Computed values

With PBEsol on rescaled r2SCAN geometries, we obtain for the Ti_Rh-N_i pair in Rh [#225] (108-atom host supercell) (remark: not checked against measurements; the interaction reaches far, so further shells and periodic images may matter; only an order of magnitude, with no vibrational entropy) a log10 of the equilibrium association constant K = [XY]/([X][Y]) in dilute solution at 100 °C (pair and free-solute concentrations per host atom) of 6.3 and a log10 of the equilibrium association constant K = [XY]/([X][Y]) in dilute solution at 400 °C (pair and free-solute concentrations per host atom) of 3.8.
Calculations on substitutional Y on the Ti site in anatase (TiO2) (charge 0, spin 1/2, about C2v symmetry, nucleus: O with 3 Ti at 1.91 to 2.00 Å, 2.67 Å from the atom with the most spin, mean of 4 alike) with hybrid DFT (HSE06) (remark: a lower, rearranged state exists; the sign means little, as η is near 1) yield a ¹⁷O quadrupole coupling constant of 1.18 MHz and an EFG asymmetry parameter η of 1.
Calculations on a surface Si atom (bonded to 4 Ti and Si, and to Ti of the adsorbate; level with the adsorbate-free surface's top heavy atom; one of 2 alike) beside intact adsorbed Ti(OiPr)4 on bare C54-TiSi2(001) (coverage 0.64 per nm²) with PBEsol ΔSCF on r2SCAN+rVV10 geometries (remark: its lab check passed, but had no case like this; the thin slab distorts; the surface is metastable, as it has a lower form) yield a binding energy of the Si 2p3/2 photoemission line (zero at the Fermi level, calibrated using one measured line) of 99.13 eV and a Si 2p3/2 relative binding energy (substrate line set to zero) of -0.03 eV.
Calculations on an O atom (neighbours Ga at 1.85 Å (which has 4 O), Zn at 2.01 Å (3 O), Zn at 2.07 Å (5 O), Ga at 2.13 Å (5 O); 2.76 Å from the defect) at an O vacancy (charge 0; the missing O was bonded to 1 Ga and 3 Zn; nearest metals Zn at 1.7 Å, Zn at 1.7 Å, Zn at 1.9 Å, Ga at 2.1 Å and Ga at 3.3 Å) in amorphous In-Ga-Zn oxide (In:Ga:Zn = 1:3:6) (1 eV broadening, energy scale calibrated to ZnO's measured peak) with LAK with a full core hole on r2SCAN geometries (remark: such values missed their lab check; a learned potential made the glass) yield an O K-edge onset energy (σ = 0.25 Mb) of 531.92 eV, an O K-edge XAS centroid (528–548 eV) of 538.60 eV, a position of the 1st of 3 absorption peaks at the O K edge of 534.1 eV, an O K-edge photoabsorption peak location (no. 2 of 3) of 539.9 eV and an energy of the 3rd of 3 absorption maxima at the oxygen K edge of 546.3 eV.
Calculations on an Y–Al defect pair (Y_Zr–Al_Zr) in monoclinic ZrO2 [#14] (charge -1, spin 1/2, about C1 symmetry, nucleus: O with 3 Zr at 2.11 to 2.17 Å and 1 O at 2.18 Å, 2.18 Å from the atom with the most spin) with hybrid DFT (HSE06) (remark: this charge is never the stable one) yield a principal component of A(¹⁷O) with the smallest absolute value of -1.93 MHz, a principal component of A(¹⁷O) with the second-largest magnitude of -2.19 MHz, a ¹⁷O HFC principal value Aii (greatest in magnitude) of -204 MHz and a core correction A1c to the ¹⁷O Fermi-contact hyperfine coupling of 57.7 MHz.
Calculations on a Si dangling-bond centre with three Si neighbours near the interface of SiO2 and Si0.75Ge0.25(001) strained to Si (0.8 Å into the Si0.75Ge0.25 from interface 2, total charge +1, reaction: Si-H → H in one of that atom's back bonds) with hybrid DFT (HSE06) (remark: one path at one site in one model; this method missed its lab check) yield a transition-state energy relative to the neutral passivated site and a hole at the Si0.75Ge0.25 valence-band maximum of 1.92 eV.
With hybrid DFT (HSE06), we obtain for interstitial-type H defect near the interface of an orthorhombic HfO2(100) layer on non-crystalline SiO2 (d = 0.7 Å from interface 1 into a-SiO2, bonding: 1 O (q = +1), 1 Si (q = -1)) (remark: one site in one model; one charge is only metastable; this method missed its lab check) an Et − EV (+1/0, o-HfO2) of 7.24 eV, a (+1/0) thermodynamic charge transition level referenced to the conduction-band minimum of orthorhombic HfO2, positive downward of -1.21 eV, an E(+1/0) − EV, with EV of amorphous SiO2 of 7.79 eV and a trap depth below the conduction band of amorphous SiO2, +1/0 transition of -0.32 eV.
With r2SCAN on HSE06 geometries, we obtain for a N–N defect pair (N_O–N_O) in ordered Hf0.5Zr0.5O2 [#7] (polar orthorhombic phase, Hf and Zr in alternate (001) planes, charge -1, spin 1/2, on the O site with 2 Hf and 1 Zr at a mean 2.11 Å and the O site with 2 Hf and 2 Zr at a mean 2.19 Å, about C1 symmetry, nucleus: O with 2 Zr at 2.02 to 2.22 Å and 1 Hf at 2.11 Å, 2.86 Å from the atom with the most spin) (remark: this charge is never the stable one; the sign means little, as η is near 1) a ¹⁷O quadrupole coupling constant of 1.54 MHz.
Calculations on Ta interstitial in a-Ru72B28 (relaxation started from the biggest holes in the network, averaged over sites) with PBEsol on r2SCAN geometries (remark: not checked against measurements; a learned potential made the glass; other atoms move most in some hops; some hops end in hardly any well) yield an E_sol(TS) of the lowest-barrier hop, ref. bulk Ta of 2.15 eV.
Calculations on an O atom (bonded to 2 In and 1 Ga at 1.92 to 2.11 Å) in a-In–Ga–Zn–O with cation ratio In:Ga:Zn = 2:1:3 (quenched structure 7, no defects) with DFT (r2SCAN) (remark: such values missed their lab check; a learned potential made the glass) yield a ¹⁷O quadrupole coupling C_Q (eQV_zz/h) of 6.05 MHz and an EFG asymmetry parameter η of 0.36.
Calculations on Cl replacing C at an edge-type threading dislocation with an a-type Burgers vector in SiC [#186] (polytype 4H, 1/3⟨11-20⟩(1-100) slip system, ξ = [0001], minimum-energy core among those found, linear defect density of 1 per 10.1 Å) with HSE06 on r2SCAN geometries (remark: not checked against measurements) yield a thermodynamically stable defect charge state at the core, midgap Fermi level of 1 e, a ground-state charge of the defect in bulk material away from the dislocation, EF at the middle of the band gap of 3 e, a Fermi level above the bulk VBM at which the defect at the core changes between charge states +2 and +1 of 1.01 eV, a charge transition level ε(+3/+2) in the bulk, relative to the VBM of 1.83 eV, a charge transition level ε(+2/+1) in the bulk, relative to the VBM of 2.27 eV and a charge transition level ε(+1/0) in the bulk, relative to the VBM of 2.54 eV.
Calculations on a single bismuth adatom at a close-packed step of Pt(100) with transition-state theory on PBEsol with r2SCAN+rVV10's prefactor (remark: the same calculation in r2SCAN+rVV10 missed its lab check on barriers) yield a jump rate per path over the step edge to the lower terrace at 25 °C of 1.1e-08 s⁻¹, a jump rate per path over the step edge to the lower terrace at 100 °C of 0.00013 s⁻¹, a jump rate per path over the step edge to the lower terrace at 250 °C of 5.4 s⁻¹ and a jump rate per path over the step edge to the lower terrace at 400 °C of 2000 s⁻¹.